First-principles data

Within optB88-vdW, the Li_Ag defect in AgGa4Zn7 (space group P-3m1, no. 164) (1 out of 4) (remark: doubtful: it includes the strain energy of another functional's geometry) is found to have a substitution energy of -0.5 eV.
NiV (space group Pmma, no. 51) was studied in SevenNet-l3i5 (machine-learned potential), where its atomic volume equals 12 Å³/atom.